First-principles data

Crystal & Case & Theory & Remark & Al 2p3/2 binding energy shift relative to the substrate peak [eV] & Al 2p3/2 core-level shift excluding final-state screening, relative to the same line of the substrate [eV] & Final-state contribution to the Al 2p3/2 core-level shift relative to the substrate peak [eV] \\
\hline
non-crystalline Al₂O₃ carrying 7.2 fluorine atoms per nm² of surface & surface Al atom (bonded to 2 F and 2 O, and to F of the adsorbate; 1.0 Å below the adsorbate-free surface's top heavy atom) beside reacted F2 (split into 2 × F (on Al)), areal coverage of 0.90 per square nanometer & r²SCAN ΔSCF on r²SCAN+rVV10 geometries & its lab check passed, but had no case like this; one small patch, and a learned potential made the glass; the surface is metastable, as it has a lower form; other products may be lower & 0.36 & -0.22 & 0.58 \\